orthorhombic Pr2ZrS5 (Pnma) was studied in r2SCAN+rVV10, where its density ρ equals 5.12 g/cm³ and its formation energy with respect to competing phases equals -64 meV/atom.
Within DFT-r2SCAN, trigonal elemental rhodium (P-31m) is found to have a density ρ of 11.55 g/cm³, a cohesive energy per atom of 5.20 eV atom⁻¹ and a D(EF) of 1.319 per eV per atom. In experiments on Rh (Fm-3m), the cohesive energy is 138 kcal/mol, or 5.98 eV per atom (heat of atomization). In experiments on Rh (fcc, Fm-3m), the density is 12.4 g/cm³ (293 K).
tetragonal ThRh2Au (P4/mmm) (no spin) was studied in DFT-r2SCAN, where its density ρ equals 14.44 g/cm³, its cohesive energy per atom equals 5.87 eV atom⁻¹ and its D(EF) equals 0.555 per eV per atom.
Within r2SCAN+rVV10, tetragonal TlAgCd2As2S6 (I-42m) is found to have a density ρ of 5.03 g/cm³ and a cohesive energy per atom of 3.15 eV atom⁻¹.